Simulation summary

PBEsol + non-self-consistent spin-orbit coupling on rescaled r2SCAN geometries gives an unsupported 1.46-nm-thick nanosheet with (100) faces, made of PtAl intermetallic (P213, no. 198) (12 atomic layers, both faces Al/Pt-terminated and cut 0.92 Å above the next Al/Pt layer) a DOS at E_F of 0.214 states/(eV atom).

PBEsol on rescaled r2SCAN geometries predicts that an unsupported 3.04-nm-thick nanosheet with (110) faces, made of NiAl intermetallic (Pm-3m, no. 221) (15 atomic layers, with 8.6 H atoms/nm² adsorbed in an ordered layer on the top face) has a Fermi-level DOS normalized per conductor atom of 0.397 states/(eV atom).

DFT (PBEsol) predicts that hydrogen atoms inserted at random interstitial positions in NiSi2 (nickel silicide) (Fm-3m, no. 225) (12.1 per 100 lattice sites) (remark: many defects may have changed form on relaxing; not fully relaxed) has a DOS at E_F of 0.27 states/(eV atom).

PBEsol + non-self-consistent spin-orbit coupling on rescaled r2SCAN geometries gives an unsupported 0.22-nm-thick nanosheet with (110) faces, made of Mo (Im-3m, no. 229) (1 atomic layer) (remark: the relaxation wasn't fully converged; functionals differ widely on its moments) a DOS at E_F of 2.10 states/(eV atom).

LDA on PBEsol geometries predicts that Co lattice sites left vacant at random in CoAl intermetallic (Pm-3m, no. 221) (2.8 per 100 lattice sites, or 6% of the Co sites) has a DOS at E_F of 0.35 states/(eV atom).

PBEsol on rescaled r2SCAN geometries predicts that a free-standing 0.65 nm thick (112) film of TaP (I41md) (6 atomic layers, unlike faces with the top one Ta-terminated) (remark: functionals differ widely on its moments) has a DOS at E_F of 0.800 states/(eV atom).

RPBE on rescaled r2SCAN geometries gives an unsupported 0.44-nm-thick nanosheet with (111) faces, made of Ir (Fm-3m, no. 225) (2 atomic layers) a DOS at E_F of 1.54 states/(eV atom).

r2SCAN on PBEsol geometries predicts that randomly placed Al atoms on Li sites in Al3Li (Pm-3m) (5.8 per 100 lattice sites, or 23% of the Li sites) has a DOS at E_F of 0.34 states/(eV atom).

DFT (PBEsol) gives antisite mixing between the sublattices of WSi2 (tungsten silicide) (I4/mmm, no. 139) (long-range order parameter 0.76, where 1 is ordered and 0 random) a DOS at E_F of 0.30 states/(eV atom) and an E − E_perfect per atom of 0.286 eV/atom.

DFT (r2SCAN) gives a free-standing 2.3 nm thick (111) film of Al (Fm-3m) (10 atomic layers) a DOS at E_F of 0.365 states/(eV atom).

PBEsol on rescaled r2SCAN geometries gives an unsupported 1.15-nm-thick nanosheet with (111) faces, made of Ta (Im-3m, no. 229) (12 atomic layers) (remark: functionals differ widely on its moments) a DOS at E_F of 1.48 states/(eV atom).

LDA on PBEsol geometries gives a random distribution of Si on the Ru sublattice of Ru (P63/mmc, no. 194) (6.2 per 100 lattice sites) a DOS at E_F of 0.80 states/(eV atom).

r2SCAN on PBEsol geometries predicts that Si lattice sites left vacant at random in RuSi (ruthenium silicide) (Pm-3m, no. 221) (11.8 per 100 lattice sites, or 24% of the Si sites) has a DOS at E_F of 0.64 states/(eV atom).

LDA on PBEsol geometries gives randomly placed Si vacancies in ScSi (Cmcm) (6.2 per 100 lattice sites, or 12% of the Si sites) (remark: run without spin, though such a defect may be magnetic) a DOS at E_F of 0.67 states/(eV atom).

r2SCAN on PBEsol geometries predicts that a random distribution of B on the Si sublattice of CoSi (cobalt silicide) (P213, no. 198) (3.1 per 100 lattice sites, or 6% of the Si sites) has a DOS at E_F of 0.45 states/(eV atom).

LDA on PBEsol geometries gives a random distribution of Ti on the Hf sublattice of HfN (hafnium nitride) (Fm-3m, no. 225) (2.9 per 100 lattice sites, or 6% of the Hf sites) a DOS at E_F of 0.31 states/(eV atom).